zinc-blende GaAs, Se_As–As_Ga complex, charge +1, atom: As with 3 As at 2.49 Å and 1 Se at 3.02 Å, part of the defect by r²SCAN ΔSCF (remark: such values missed their lab check; one k-point can split like atoms by about 0.3 eV) => As 3d binding energy shift with respect to the pristine bulk 1.11 eV, initial-state contribution to the As 3d core-level shift relative to the perfect crystal 1.18 eV, final-state relaxation contribution to the As 3d BE shift from the perfect-lattice value -0.07 eV
Al₂O₃-on-In₀.₅Ga₀.₅As heterostructure with (110) substrate orientation, As atom (bonded to 2 Ga at 2.52 to 2.56 Å, 1 As at 2.57 Å and 1 In at 2.78 Å; 1.8 Å from the defect's centre; 1.4 Å into the In0.5Ga0.5As from the interface) at an As dangling bond (backed by two Ga and one In) with added F (charge 0; 0.3 Å into the amorphous Al2O3 from the interface) in a stack by PBEsol ΔSCF on HSE06 geometries (remark: atoms' shifts narrowly missed their lab check; one small model of the interface; the alloy is an ordered stand-in; the passivant doesn't stay bonded at the defect; the defect has rebonded away from its first site) => As 3d core-level shift (CLS) from the mean binding energy inside the In₀.₅Ga₀.₅As in the absence of the defect 0.25 eV, As 3d core-level shift in the initial-state approximation, relative to the average for atoms inside the In₀.₅Ga₀.₅As in the absence of the defect 0.45 eV, final-state contribution to the As 3d binding-energy shift relative to the mean line inside defect-free In₀.₅Ga₀.₅As -0.20 eV
cubic BAs (space group #216), Hᵢ–Si_B complex, charge 0, atom: As with 3 B at 2.07 Å and 1 Si at 2.43 Å, 2.4 Å from the defect by HSE06 ΔSCF on r²SCAN geometries (remark: such values missed their lab check; one k-point can split like atoms by about 0.3 eV) => As 3d binding energy shift with respect to the pristine bulk -0.37 eV